[RPBE on r2SCAN+rVV10 geometries] shorted metal-ferroelectric-metal structure of Pca2_1 Hf0.5Zr0.5O2(111) with Ru(0001) as top and bottom electrodes, 6 cation planes thick, ordered alloy, hcp Ru strained to fit the film, abrupt single-domain model, polarization counted from cubic fluorite, with 1/2 H added for each outermost cation at its top interface (remark: not checked against measurements): difference between the polarities in the two interfaces' mean electron barrier (polarized up minus down) = -0.07 eV, energy difference between the polarities (polarized up minus down) = -0.18 J/m²
[RPBE-D3//r2SCAN+rVV10] BH3 on hydroxylated α-Al2O3(0001) with 15.3 bridging OH per nm², not dissociated, surface concentration 0.73E14 cm-2 (remark: not checked against measurements): adsorption energy (against half a free B2H6 molecule) = -0.56 eV